{"formula": "Li5NCl2", "sg": "R-3m, #166", "xc": "r²SCAN", "ΔHf [eV/atom]": -1.27}
{"formula": "TaTe3", "sg": "P63/mcm, #193", "xc": "r²SCAN+rVV10", "ΔHf [eV/atom]": -0.25}